{"compound": "ferroelectric strontium bismuth tantalate", "system": "point defect B_O, 8b site, 1 Ta neighbours, mean distance 1.89 Å, μi = μi(elemental phase)", "method": "HSE", "remark": "a lower state may be missing; not checked against measurements", "E_form at the VBM (q = -3) [eV]": 16.69}
{"compound": "H-covered Si(111)", "system": "reaction GeCl4(g) + H* → GeCl3* + HCl(g) (exchange with a surface group; the two bonds swap partners) at a surface Si atom, 1.15 nm² cell", "method": "transition-state theory on HSE06-D3(BJ)//r2SCAN+rVV10", "remark": "not checked against measurements", "log10 k (s⁻¹) for barrier crossing from the adsorbed state, 800 °C": 3.2, "log10 k (s⁻¹) for barrier crossing from the adsorbed state, 1000 °C": 4.8}